Computed values

3C-SiC in F-43m, interstitial Mn by DD-RSH-CAM (remark: this charge state isn't settled) => distance from the Mn atom to its nearest neighbour, C (charge 0) 1.96 Å